{"compound": "Sc2C3N6", "space_group": "R32", "method": "DFT (PBEsol)", "bulk elastic modulus [GPa]": 96}
{"compound": "GeSe4SiTe6Y12", "space_group": "C2/m, #12", "method": "PET-MAD-S 1.6 (machine-learned potential)", "bulk elastic modulus [GPa]": 61}
{"compound": "In2Al3P4As", "space_group": "Imm2", "method": "PET-OMAD-S (machine-learned potential)", "bulk elastic modulus [GPa]": 72}
{"compound": "Ba4F4Ir3RhSb4", "space_group": "I-42m, #121", "method": "PET-MAD-S 1.6 (machine-learned potential)", "bulk elastic modulus [GPa]": 57}
{"compound": "CuGeNi2O6", "space_group": "R3, #146", "method": "PET-OMat-S (machine-learned potential)", "bulk elastic modulus [GPa]": 172}
{"compound": "CaRh5Y4", "space_group": "P4/mmm, #123", "method": "SevenNet-0 (machine-learned potential)", "bulk elastic modulus [GPa]": 87}
{"compound": "C3Ta4Zr", "space_group": "P6_3/mmc, #194", "method": "MACE-MPA-0 (machine-learned potential)", "bulk elastic modulus [GPa]": 244}
{"compound": "SrPbSe2", "space_group": "P4/mmm", "method": "PET-MAD-S 1.6 (machine-learned potential)", "bulk elastic modulus [GPa]": 48}